Computed values

lone Ru atom adsorbed on Au(111) with both in-plane lattice constants expanded by 1.5%; r2SCAN+rVV10; nearest-neighbour distance to Au at the saddle point for the most facile hop: 2.56 angstrom; Δz from the clean surface's topmost atom, at the saddle point of the hop with the lowest activation energy: 1.77 angstrom; atoms-in-molecules (AIM) charge at the saddle point of the minimum-barrier hop: 0.45 e; magnitude of the Hirshfeld atomic spin population N↑ − N↓ of the adatom at the easiest hop's saddle point: 2.81 μB